[GGA-PBE] orthorhombic BaSrZrTiO₆ (Pmm2, no. 25) (remark: doubtful: the cell and its end members may not have kept one structure): energy of mixing from Ba2ZrTiO6 and Sr2ZrTiO6 in the P4mm structure = 3.839 meV/atom